DFT results

tetragonal Rh₅Mn (space group P4/mmm); PBEsol; total magnetic moment per atom: 0.00 μB/atom
Ru2RhNi2Pt5 (space group R-3m); PBEsol; D(E) averaged from about 0.2 eV below to about 0.2 eV above E_F: 1.524 states/eV per atom
rhombohedral NbW₂Mo₃Co₇ (space group R3m); PET-OMat-S (machine-learned potential); wavenumber of the lowest-lying optical phonon at the Brillouin zone centre (negative if imaginary): 78.35 cm⁻¹
KNbO3 (space group P4mm), +3.6% shear strain between [110] and [001]; LDA (remark: doubtful); hole effective mass m_h* harmonically averaged over directions: 1.415 m0
TiCo2Si6 (space group P-3m1); HSE06 (remark: doubtful: it includes the strain energy of another functional's geometry); E_form: -0.33 eV per atom
tetragonal sodium lanthanum titanate (NaLaTi₂O₆) (space group P4/mmm), under 7.5 GPa pressure; B3LYP; theoretical E_g: 3.83 eV
rhombohedral VS₂H (space group R3m); r2SCAN+D3(BJ); average volume per atom: 13.1 Å³/atom
hexagonal Y₃InN₂ (space group P6₃/mmc); PET-MAD-S 1.6 (machine-learned potential); E_form: -1.52 eV per atom